{"compound": "CaSnO3", "space_group": "Cmcm", "method": "DFT-HSE06", "mean electron effective mass [electron masses]": 0.34}
{"compound": "KSnFBr2", "space_group": "P2_1/m, monoclinic", "system": "freestanding sheet, 1L nanosheet", "method": "vdW-DF2", "mean electron effective mass [electron masses]": 0.45}
{"compound": "HfSn2SiO8", "space_group": "Immm, orthorhombic", "method": "r2SCAN+D3(BJ)", "mean electron effective mass [electron masses]": 0.33}
{"compound": "Mg4SeSTe2", "space_group": "I-4", "method": "SCAN+rVV10", "mean electron effective mass [electron masses]": 0.22}
{"compound": "Sb2S2Te", "space_group": "R3m, rhombohedral", "system": "freestanding sheet, thickness of 2 layers", "method": "r2SCAN+D3(BJ)", "mean electron effective mass [electron masses]": 0.19}
{"compound": "SiGe3S4", "space_group": "C2, monoclinic", "method": "EV93", "remark": "doubtful", "mean electron effective mass [electron masses]": 0.22}
{"compound": "Mg5S4Te", "space_group": "I4/m, tetragonal", "method": "DFT-r2SCAN", "remark": "doubtful", "mean electron effective mass [electron masses]": 0.33}
{"compound": "Cs2IBr3F2", "space_group": "I4mm, tetragonal", "method": "DFT-PBEsol", "mean electron effective mass [electron masses]": 0.40}
{"compound": "CuAg2InTiSe4", "space_group": "P-42m, tetragonal", "method": "DFT-r2SCAN", "mean electron effective mass [electron masses]": 0.74}
{"compound": "TeSe3O8", "space_group": "C2, monoclinic", "method": "DFT-PBEsol", "mean electron effective mass [electron masses]": 0.94}
{"compound": "CsRbAg6Te2S2", "space_group": "Cm, monoclinic", "method": "DFT-r2SCAN", "mean electron effective mass [electron masses]": 0.52}
{"compound": "Mo2S2SeTe", "space_group": "C2/m, monoclinic", "system": "freestanding sheet, 1L nanosheet", "method": "r2SCAN+rVV10", "mean electron effective mass [electron masses]": 0.54}